DFT results

formula & case & method & remark & result \\
\hline
Ga on Hf's site near the interface of amorphous HfO2 on amorphous InGa3Zn2O8 & 1.5 Å into the amorphous HfO2 from interface 2, at a site bonded to 6 O & hybrid DFT (HSE06) & one site in one model; a metastable level; includes a wider rearrangement of the stack; involves a charge at which the stack's own anions bond to each other; this method missed its lab check & thermodynamic transition level ε(+1/0) relative to the valence band maximum of amorphous InGa3Zn2O8 1.41 eV; (+1/0) charge transition level below the CBM of amorphous InGa3Zn2O8 1.45 eV; thermodynamic transition level ε(+1/0) relative to the valence band maximum of amorphous HfO2 1.34 eV; (+1/0) charge transition level below the CBM of amorphous HfO2 4.22 eV \\
amorphous 1:1:4 indium-gallium-zinc oxide & O atom (bonded to 2 In and 2 Zn; 3.31 Å from the defect) at an O vacancy (charge +2; the missing O was bonded to 2 In and 2 Zn; nearest metals Zn at 2.2 Å, Zn at 2.2 Å, Ga at 2.7 Å, In at 2.8 Å and In at 2.9 Å) & LAK on r2SCAN geometries & such values missed their lab check; a learned potential made the glass & ¹⁷O C_Q 2.16 MHz \\
cleavage of the Al–As bond by HCl in water for the AlCl2(H2O)-AsH2 cluster model of AlAs & +3 explicit H2O, [preassociated etchant] = 1 M, direct path, no adduct, not the lowest found & ωB97M-V/SMD//B3LYP-D4 & this method missed its lab check; the metal has fewer neighbors than in many solids, so may react far more easily than its film; the metal may hold too few waters; ωB97M-V's barriers on metals are below measured ones & Gibbs energy of activation at 25 °C taken as the largest increase from the reactants or any preceding minimum 54.8 kJ/mol \\
bare β-Ga2O3(010) & F atom (in F5W; bonded to W; F-W 1.86 Å) of reacted WF6 (split into F5W (on Ga and O) and F (on Ga)), coverage 0.73 per nm² & r2SCAN+rVV10 & the surface is metastable, as it has a lower form; other products may be lower & height along the surface normal, measured from the adsorbate-free slab's topmost heavy atom 2.7 Å \\